| compound | space group | system | theory | result |
|---|---|---|---|---|
| BF₃Na₂O₄S | P1̄ | temp. 300 K | DFT (r2SCAN) | four phonon percent of heat carrying phonons scattering 16; tunnelling percent of conductivity 31 |
| O₈P₂RbW | P2₁/c | temp. 300 K | r²SCAN+U | four phonon percent of heat carrying phonons scattering 14; tunnelling percent of conductivity 32 |
| Sr2Cu(HSeO3)2(SeO3)2 | P-1 | at 300 K | DFT (r2SCAN) | four phonon percent of heat carrying phonons scattering 6; tunnelling percent of conductivity 12 |
| MnO₁₂S₃Ti | R3c | temp. 300 K | r²SCAN+U | four phonon percent of heat carrying phonons scattering 10; tunnelling percent of conductivity 27 |
| SnO(SeO3) | Ima2 | at 300 K | DFT (r2SCAN) | four phonon percent of heat carrying phonons scattering 22; tunnelling percent of conductivity 11 |
| B₃KO₉Zn₄ | P2/c | temp. 300 K | DFT (r2SCAN) | four phonon percent of heat carrying phonons scattering 25; tunnelling percent of conductivity 41 |
| CaCuO₁₀Si₄ | P4/ncc | temp. 300 K | DFT (r2SCAN) | four phonon percent of heat carrying phonons scattering 13; tunnelling percent of conductivity 32 |
| ordered Sr₀.₅Ca₀.₅CrO₄ | I4̄m2 | temp. 300 K | DFT (r2SCAN) | four phonon percent of heat carrying phonons scattering 16; tunnelling percent of conductivity 11 |
| Ho3Ga5O12 | Ia-3d | at 600 K | DFT (r2SCAN) | four phonon percent of heat carrying phonons scattering 7; tunnelling percent of conductivity 27 |
| KPO2NH | R-3 | at 300 K | DFT (r2SCAN) | four phonon percent of heat carrying phonons scattering 11; tunnelling percent of conductivity 26 |
| C₃La₂N₆ | C2/m | temp. 300 K | DFT (r2SCAN) | four phonon percent of heat carrying phonons scattering 8; tunnelling percent of conductivity 4 |
| CuBSe2 | C2/m | at 600 K | DFT (r2SCAN) | four phonon percent of heat carrying phonons scattering 39 |